{"formula": "isolated neutral Xe–Cs diatomic system", "case": "lowest electronic state found, unrestricted calculation", "xc": "scalar-relativistic r2SCAN", "⟨S²⟩(R = 1.4 Å)": 3.76, "⟨S²⟩(R = 1.5 Å)": 3.76, "⟨S²⟩(R = 1.6 Å)": 3.76, "⟨S²⟩(R = 1.8 Å)": 0.75, "⟨S²⟩(R = 2 Å)": 0.75, "⟨S²⟩(R = 2.2 Å)": 0.75}
{"formula": "an isolated pair of neutral Ga and Ru atoms", "case": "lowest electronic state found, spin-unrestricted", "xc": "scalar-relativistic r2SCAN", "⟨S²⟩(R = 2.2 Å)": 3.84}
{"formula": "isolated neutral P–Br diatomic system", "case": "lowest electronic state found, unrestricted calculation", "xc": "scalar-relativistic r2SCAN", "⟨S²⟩(R = 1.1 Å)": 2.01, "⟨S²⟩(R = 1.2 Å)": 2.01, "⟨S²⟩(R = 1.3 Å)": 2.01, "⟨S²⟩(R = 1.4 Å)": 2.01, "⟨S²⟩(R = 1.5 Å)": 2.01, "⟨S²⟩(R = 1.6 Å)": 2.01}
{"formula": "isolated neutral He–Re diatomic system", "case": "lowest electronic state found, unrestricted calculation", "xc": "scalar-relativistic r2SCAN", "⟨S²⟩(R = 1.4 Å)": 3.84, "⟨S²⟩(R = 1.5 Å)": 8.78, "⟨S²⟩(R = 1.6 Å)": 8.78, "⟨S²⟩(R = 1.8 Å)": 8.78, "⟨S²⟩(R = 2 Å)": 8.79, "⟨S²⟩(R = 2.2 Å)": 8.79}
{"formula": "isolated neutral Be–Ba diatomic system", "case": "lowest electronic state found, unrestricted calculation", "xc": "scalar-relativistic r2SCAN", "⟨S²⟩(R = 2.6 Å)": 2.08}
{"formula": "isolated neutral Zr–Pb diatomic system", "case": "lowest electronic state found, unrestricted calculation", "xc": "scalar-relativistic r2SCAN", "⟨S²⟩(R = 0.8 Å)": 2.00, "⟨S²⟩(R = 0.9 Å)": 2.00, "⟨S²⟩(R = 1 Å)": 2.00, "⟨S²⟩(R = 1.1 Å)": 2.01, "⟨S²⟩(R = 1.2 Å)": 2.01, "⟨S²⟩(R = 1.3 Å)": 2.01}
{"formula": "an isolated pair of neutral Be and Ru atoms", "case": "lowest electronic state found, spin-unrestricted", "xc": "scalar-relativistic r2SCAN", "⟨S²⟩(R = 0.125 Å)": 0.00, "⟨S²⟩(R = 0.15 Å)": 0.00, "⟨S²⟩(R = 0.2 Å)": 0.00, "⟨S²⟩(R = 0.25 Å)": 0.00, "⟨S²⟩(R = 0.3 Å)": 0.00, "⟨S²⟩(R = 0.35 Å)": 0.00}
{"formula": "isolated neutral Sr–Ir diatomic system", "case": "lowest electronic state found, unrestricted calculation", "xc": "scalar-relativistic r2SCAN", "⟨S²⟩(R = 1.4 Å)": 0.76, "⟨S²⟩(R = 1.5 Å)": 0.76, "⟨S²⟩(R = 1.6 Å)": 0.76, "⟨S²⟩(R = 1.8 Å)": 0.76, "⟨S²⟩(R = 2 Å)": 0.76, "⟨S²⟩(R = 2.2 Å)": 0.77}
{"formula": "isolated neutral C–Sn diatomic system", "case": "lowest electronic state found, unrestricted calculation", "xc": "scalar-relativistic r2SCAN", "⟨S²⟩(R = 1.6 Å)": 2.02, "⟨S²⟩(R = 1.8 Å)": 2.06}
{"formula": "isolated neutral B–Re diatomic system", "case": "lowest electronic state found, unrestricted calculation", "xc": "scalar-relativistic r2SCAN", "⟨S²⟩(R = 0.5 Å)": 0.00, "⟨S²⟩(R = 0.6 Å)": 0.00, "⟨S²⟩(R = 0.7 Å)": 0.00, "⟨S²⟩(R = 0.8 Å)": 0.00, "⟨S²⟩(R = 0.9 Å)": 2.01, "⟨S²⟩(R = 1 Å)": 2.02}
{"formula": "isolated neutral V–Br diatomic system", "case": "lowest electronic state found, unrestricted calculation", "xc": "scalar-relativistic r2SCAN", "⟨S²⟩(R = 0.6 Å)": 0.00, "⟨S²⟩(R = 0.7 Å)": 2.00, "⟨S²⟩(R = 0.8 Å)": 2.01, "⟨S²⟩(R = 0.9 Å)": 2.01, "⟨S²⟩(R = 1 Å)": 6.01, "⟨S²⟩(R = 1.1 Å)": 12.01}
{"formula": "an isolated pair of neutral Na and La atoms", "case": "lowest electronic state found, spin-unrestricted", "xc": "scalar-relativistic r2SCAN", "⟨S²⟩(R = 1.1 Å)": 6.00, "⟨S²⟩(R = 1.2 Å)": 2.21, "⟨S²⟩(R = 1.3 Å)": 2.20, "⟨S²⟩(R = 1.4 Å)": 2.21, "⟨S²⟩(R = 1.5 Å)": 2.34, "⟨S²⟩(R = 1.6 Å)": 2.28}
{"formula": "isolated neutral Mo–Re diatomic system", "case": "lowest electronic state found, unrestricted calculation", "xc": "scalar-relativistic r2SCAN", "⟨S²⟩(R = 0.8 Å)": 3.75, "⟨S²⟩(R = 0.9 Å)": 1.03, "⟨S²⟩(R = 1 Å)": 0.94, "⟨S²⟩(R = 1.1 Å)": 0.93, "⟨S²⟩(R = 1.2 Å)": 0.76, "⟨S²⟩(R = 1.3 Å)": 0.75}
{"formula": "isolated neutral F–Ar diatomic system", "case": "lowest electronic state found, unrestricted calculation", "xc": "scalar-relativistic r2SCAN", "⟨S²⟩(R = 2.4 Å)": 0.75}
{"formula": "an isolated pair of neutral Zr and Mo atoms", "case": "lowest electronic state found, spin-unrestricted", "xc": "scalar-relativistic r2SCAN", "⟨S²⟩(R = 0.7 Å)": 0.00, "⟨S²⟩(R = 0.8 Å)": 0.00, "⟨S²⟩(R = 0.9 Å)": 0.00, "⟨S²⟩(R = 1 Å)": 0.00, "⟨S²⟩(R = 1.1 Å)": 0.00, "⟨S²⟩(R = 1.2 Å)": 0.00}
{"formula": "isolated neutral Cu–W diatomic system", "case": "lowest electronic state found, unrestricted calculation", "xc": "scalar-relativistic r2SCAN", "⟨S²⟩(R = 1.4 Å)": 8.77, "⟨S²⟩(R = 1.5 Å)": 8.77, "⟨S²⟩(R = 1.6 Å)": 8.77, "⟨S²⟩(R = 1.8 Å)": 8.77, "⟨S²⟩(R = 2 Å)": 8.77, "⟨S²⟩(R = 2.2 Å)": 8.78}